{"compound": "TbBi₂O₄Cl", "space_group": "P4/mmm", "method": "r²SCAN", "Fröhlich polaron constant α of conduction electrons": 1.48, "polaron binding energy for electrons [meV]": 71, "m*_pol (electron) [mₑ]": 0.38, "valence-band Fröhlich constant": 2.96, "E_b (hole polaron) [meV]": 145, "m_pol (holes) [mₑ]": 2.1}
{"compound": "CsYHgSe₃", "space_group": "Cmcm", "method": "r²SCAN+rVV10 and r²SCAN", "Fröhlich polaron constant α of conduction electrons": 1.36, "polaron binding energy for electrons [meV]": 28, "m*_pol (electron) [mₑ]": 0.34, "valence-band Fröhlich constant": 2.22, "E_b (hole polaron) [meV]": 45, "m_pol (holes) [mₑ]": 1.0}